{"compound": "HfZrTiN₃", "space_group": "#156", "system": "-1% strain applied along the [0001] axis", "method": "GGA-PBEsol", "density of states within about 0.2 eV of the Fermi level [states/eV per atom]": 0.338, "energy relative to the unstrained cell [meV/atom]": 1.150, "uniaxial stress, positive in tension [GPa]": -3.390}